DFT results

r2SCAN run on AlAs3In4P2(010) (space group #8), 6.3 Å thick film finished: surface energy σ = 0.72 J/m²